Simulation summary

Compound & Symmetry & Case & Theory & Remark & Result \\
\hline
AuAgIn intermetallic & No. 129 & - & optB88-vdW & - & density of states within about 0.2 eV of the Fermi level 0.338 states/eV per atom \\
MgLaCuZn intermetallic & No. 216 & lattice parameters set to MgScCuZn values & rev-vdW-DF2 & - & density of states within about 0.2 eV of the Fermi level 0.317 states/eV per atom; mean Fermi velocity 5.254 10⁵ m/s \\
FePd2Cu & P4/mmm & +1.5% uniaxial strain along [001] & PBEsol & - & density of states within about 0.2 eV of the Fermi level 0.667 states/eV per atom; mean Fermi velocity 4.564 10⁵ m/s; spin polarisation near the Fermi level -47.80 %; largest spin moment on one atom 2.999 μB; energy relative to the unstrained cell 0.761 meV/atom; uniaxial stress, positive in tension 1.492 GPa \\
LuTi2Ga4 intermetallic & No. 139 & +2.4% axial strain in the [001] direction & LDA & - & density of states within about 0.2 eV of the Fermi level 0.859 states/eV per atom \\
NiTeSe & No. 156 & - & r2SCAN & - & density of states within about 0.2 eV of the Fermi level 0.440 states/eV per atom; mean Fermi velocity 5.183 10⁵ m/s; Drude plasma energy (mean over directions) 4.350 eV; Drude plasma energy (in the basal plane) 4.397 eV; Drude plasma energy (along c) 4.253 eV; resistivity times mean free path, ρλ (mean over directions) 16.88 10⁻¹⁶ Ω m² \\
In2AlNSb2 & P3m1 & at 6 GPa & r²SCAN+rVV10 & - & density of states within about 0.2 eV of the Fermi level 0.165 states/eV per atom \\
cubic FeBaO3 & - & - & LDA & - & density of states within about 0.2 eV of the Fermi level 0.247 states/eV per atom; spin polarisation near the Fermi level -29.78 %; largest spin moment on one atom 2.673 μB \\
TaAu3Al2 intermetallic & No. 123 & - & LDA & - & density of states within about 0.2 eV of the Fermi level 0.327 states/eV per atom \\
Zr4CN3 & No. 139 & - & OFR2 & - & density of states within about 0.2 eV of the Fermi level 0.291 states/eV per atom \\
Mn2PtGe (manganese platinum germanide) & No. 123 & -2.4% axial strain in the [100] direction & WC & - & density of states within about 0.2 eV of the Fermi level 0.800 states/eV per atom; mean Fermi velocity 2.539 10⁵ m/s; spin polarisation near the Fermi level -48.86 %; largest spin moment on one atom 3.152 μB \\
TiRuPtAl intermetallic & No. 99 & - & TPSS & - & density of states within about 0.2 eV of the Fermi level 0.502 states/eV per atom; mean Fermi velocity 3.082 10⁵ m/s \\
Al4Se3O2 & C2/m & - & AM05 & - & density of states within about 0.2 eV of the Fermi level 0.206 states/eV per atom \\
Ta4FeCo intermetallic & No. 97 & - & PBEsol & - & density of states within about 0.2 eV of the Fermi level 1.006 states/eV per atom; shear modulus (Hill average) 70.91 GPa; Young's modulus (Hill average) 193.5 GPa; elastic constant C11 344.6 GPa; elastic constant C12 206.0 GPa; elastic constant C13 168.1 GPa \\
BaLu3 intermetallic & No. 123 & lattice parameters set to BaLa3 values & r2SCAN & - & density of states within about 0.2 eV of the Fermi level 2.023 states/eV per atom; mean Fermi velocity 1.669 10⁵ m/s; Drude plasma energy (mean over directions) 2.456 eV; Drude plasma energy (in the basal plane) 2.740 eV; Drude plasma energy (along c) 1.753 eV; resistivity times mean free path, ρλ (mean over directions) 17.73 10⁻¹⁶ Ω m² \\
InAl3N3As & R3m & -0.75% biaxial strain in the (0001) plane & SCAN & - & density of states within about 0.2 eV of the Fermi level 0.132 states/eV per atom \\
Zr3NiCu2Al3 intermetallic & No. 189 & - & MS2 & - & density of states within about 0.2 eV of the Fermi level 0.516 states/eV per atom \\
MoNi3 intermetallic & No. 194 & - & OFR2 & - & density of states within about 0.2 eV of the Fermi level 1.016 states/eV per atom; energy relative to the I4/mmm structure 33.74 meV/atom \\
Ba2TaSnO6 (barium tantalum tin oxide) & No. 123 & at 8 GPa & rSCAN & - & density of states within about 0.2 eV of the Fermi level 0.263 states/eV per atom \\
ScPtAu intermetallic & No. 107 & - & rev-vdW-DF2 & - & density of states within about 0.2 eV of the Fermi level 0.503 states/eV per atom; mean Fermi velocity 4.746 10⁵ m/s \\
ZrNi2Si2 (zirconium nickel silicide) & No. 139 & - & HSE12s & - & density of states within about 0.2 eV of the Fermi level 0.336 states/eV per atom \\
CaAgGa2Si (calcium silver gallium silicide) & No. 44 & lattice parameters set to CaCuGa2Si values & rSCAN & - & density of states within about 0.2 eV of the Fermi level 0.185 states/eV per atom \\
hexagonal YSi2 & - & +0.8% axial strain in the [0001] direction & AM05 & - & density of states within about 0.2 eV of the Fermi level 0.579 states/eV per atom; mean Fermi velocity 7.008 10⁵ m/s \\
In4N2PBi & No. 156 & - & PBEsol+D3(BJ) & - & density of states within about 0.2 eV of the Fermi level 0.249 states/eV per atom \\
TiNbNi intermetallic & No. 46 & - & SCAN & - & density of states within about 0.2 eV of the Fermi level 1.053 states/eV per atom \\
LaAuSn & P63mc & -1% biaxial strain in the (0001) plane & LDA & doubtful: the average over energy may be far from the value at the Fermi level itself, and can even change the other way & density of states within about 0.2 eV of the Fermi level 0.353 states/eV per atom \\
Ta4RhCu & Cmmm & - & HSE06 & - & density of states within about 0.2 eV of the Fermi level 0.588 states/eV per atom \\
SrPd & Cmcm & - & HSE06 & - & density of states within about 0.2 eV of the Fermi level 0.247 states/eV per atom; mean Fermi velocity 4.444 10⁵ m/s \\
TaCr2 intermetallic & No. 227 & +1% axial strain in the [111] direction & MN12-SX & - & density of states within about 0.2 eV of the Fermi level 0.484 states/eV per atom \\
Ni2Ge (nickel germanide) & No. 59 & - & LDA & - & density of states within about 0.2 eV of the Fermi level 0.414 states/eV per atom \\
Au2Al intermetallic & No. 194 & - & r2SCAN & doubtful: it relaxed to a cell whose proportions differ from the given one's by over 8% & density of states within about 0.2 eV of the Fermi level 0.250 states/eV per atom \\
BaMgAuAg intermetallic & No. 160 & - & HSEsol & - & density of states within about 0.2 eV of the Fermi level 0.438 states/eV per atom; mean Fermi velocity 7.102 10⁵ m/s \\
TiMnTe4 (titanium manganese telluride) & No. 164 & at 0.5 GPa & rVV10 & - & density of states within about 0.2 eV of the Fermi level 0.620 states/eV per atom; spin polarisation near the Fermi level -16.18 %; largest spin moment on one atom 2.979 μB \\